DFT results

crystal, symmetry, case, observed, functional, remark, result
ScYN2, "P4/mmm, #123", -, -, RPBE, without LO-TO splitting, highest zone-center phonon frequency 504 cm⁻¹
RhPt, R-3m, "+1.6% biaxial strain in the (0001) plane, other dimensions held", -, r²SCAN, -, "density of states within about 0.2 eV of the Fermi level 1.692 states/eV per atom; mean Fermi velocity 4.246 10⁵ m/s; energy relative to the unstrained cell 13.79 meV/atom; mean in-plane stress, positive in tension 9.044 GPa"
Ni7Au, "Fm-3m, #225", -, -, GGA-PBEsol, doubtful, net magnetic moment 0.50 μB per atom
VTaGe4, Pmc21, -1% uniaxial strain along [001], -, GGA-PBEsol, -, calculated band gap 0.00 eV
rocksalt PbSe, "Fm-3m, #225", -, "density 8.269 g/cm³ (clausthalite, X-ray), a = 6.124 Å (cubic, 299 K)", GGA-PBEsol, -, density 8.362 g/cm³; mean distance to the nearest neighbour 3.051 Å; lattice constant a 6.103 Å; mean distance from the Se site to its 6 nearest neighbours 3.051 Å
Pb4HgS4Se, "Cm, #8", -, -, HSE06@PBE, -, calculated smallest direct gap 1.365 eV
ordered Ba0.5Sr0.5O, "R-3m, #166", -1.5% biaxial strain in the (0001) plane, -, GGA-PBE, -, "energy relative to the unstrained cell 4.399 meV/atom; mean in-plane stress, positive in tension -2.296 GPa"
Rh3AgB4, Pmm2, -, -, AM05, doubtful: it includes the strain energy of another functional's geometry, formation energy -0.03 eV per atom
ordered Sc0.25In0.75N, "P-43m, #215", -, -, PBE+D2, doubtful, mean electronic relative permittivity 7.273; long-wavelength refractive index (mean over directions) 2.697
Zn2SSe, P3m1, -1.5% biaxial strain in the (0001) plane, -, LDA, -, calculated band gap 1.48 eV
SrAl2ZrO6, "P4/mmm, #123", -, -, GGA-PBE, -, formation energy -2.89 eV per atom
NaCl-type CdTe, -, -, "CdTe (F-43m): shear modulus 14.2 GPa; CdTe (zincblende, F-43m): Young's modulus 37 GPa", WC, -, density of states within about 0.2 eV of the Fermi level 0.413 states/eV per atom; mean Fermi velocity 5.681 10⁵ m/s; shear modulus (Hill average) 25.35 GPa; Young's modulus (Hill average) 67.50 GPa; elastic constant C11 130.7 GPa; elastic constant C12 34.58 GPa
Lu2GaScO6, "P-6m2, #187", -, -, LDA, -, volume 12.1 Å³ per atom
MnFePtNi5, "Pmm2, #25", -, -, r²SCAN, doubtful: it includes the strain energy of another functional's geometry, formation energy -0.23 eV per atom
K2Au2I3Cl3, Fmm2, -, -, GGA-PBE, -, volume 38.0 Å³ per atom
VO2(R), -, -1.2% biaxial strain in the (110) plane, -, GGA-PBEsol, -, "density of states within about 0.2 eV of the Fermi level 0.512 states/eV per atom; spin polarisation near the Fermi level 72.05 %; largest spin moment on one atom 0.779 μB; mean in-plane stress, positive in tension -7.705 GPa"
LaNi4Zn, P-6m2, -, -, GGA-PBEsol, -, density 8.509 g/cm³; mean distance to the nearest neighbour 2.504 Å; lattice constant a 5.040 Å; lattice constant c 3.895 Å; mean distance from the Zn site to its 6 nearest neighbours 2.445 Å
Ag2CuIn, "Pmm2, #25", -, -, SevenNet-l3i5 (machine-learned potential), -, volume 17.5 Å³ per atom
AlB3N4, "Pmm2, #25", -, -, B3LYP, -, calculated smallest direct gap 4.831 eV
Ba2RuTaO6, "P4/mmm, #123", -, -, PET-OMat-S (machine-learned potential), -, elastic constant C44 80.94 GPa; Poisson's ratio (Hill average) 0.266; longitudinal speed of sound in a polycrystal 5.910 km/s; transverse speed of sound in a polycrystal 3.338 km/s; elastic Debye temperature 461.1 K
TiNbGeSi3, "C2, #5", +1% uniaxial strain along [100], -, r²SCAN, -, density of states at the Fermi level 0.237 states/eV per atom
ordered NbS1.5Se0.5, -, 2D sheet, -, PET-OMat-S (machine-learned potential), -, formation energy -0.98 eV per atom
FePS3, C2/m, +2.4% biaxial strain in the (001) plane, -, optB88-vdW, not the ground state, net magnetic moment 0.00 μB per atom
ordered Mg0.75Zn0.25O, "R-3m, #166", -, -, MACE-MPA-0 (machine-learned potential), -, shear modulus (Hill average) 90.61 GPa; Young's modulus (Hill average) 227.2 GPa; energy relative to the P3m1 structure -26.96 meV/atom; Poisson's ratio (Hill average) 0.254; longitudinal speed of sound in a polycrystal 7.995 km/s; transverse speed of sound in a polycrystal 4.593 km/s
HfSnO4, "Pmmn, #59", at 8 GPa, -, GGA-PBEsol, -, lattice constant a 3.545 Å; lattice constant b 3.504 Å; lattice constant c 10.34 Å; density 9.343 g/cm³; mean distance to the nearest neighbour 2.032 Å; mean distance from the Sn site to its 4 nearest neighbours 2.038 Å
Hf4MoN5, "R-3m, #166", -, -, WC, doubtful: it includes the strain energy of another functional's geometry, formation energy -1.58 eV per atom
Sc3Ni4Ge4, Immm, -, -, GGA-PBE, -, net magnetic moment 0.00 μB per atom
Y2RhZn, "P4/mmm, #123", +1.5% biaxial strain in the (001) plane, -, GGA-PBEsol, doubtful, density of states within about 0.2 eV of the Fermi level 0.732 states/eV per atom; mean Fermi velocity 4.396 10⁵ m/s
Cs2SnBrI5, I4mm, +1.2% biaxial strain in the (001) plane, -, GGA-PBEsol, -, lattice constant a 8.222 Å; lattice constant c 11.29 Å; density 4.782 g/cm³; mean distance to the nearest neighbour 3.078 Å; shortest distance from Br to its first shell of neighbours 2.635 Å; longest distance from Br to its first shell of neighbours 2.635 Å
NiFe, "Pm-3m, #221", -, "Fe0.5Ni0.5 (alloy, Fm-3m): ordered moment 2.6 μB (for Fe, neutron diffraction and magnetometry)", GGA-PBEsol, -, density of states within about 0.2 eV of the Fermi level 1.560 states/eV per atom; mean Fermi velocity 2.420 10⁵ m/s; spin polarisation near the Fermi level -81.75 %; largest spin moment on one atom 2.689 μB; energy relative to the R-3m structure 69.39 meV/atom
SnSi3CGe3, "Cm, #8", +2.4% uniaxial strain along [001], -, GGA-PBE, -, longest distance from C to its first shell of neighbours 1.932 Å; mean transverse strain -0.460 %
VBrCl, "Cm, #8", -, -, PBE+D3(BJ), -, net magnetic moment 0.00 μB per atom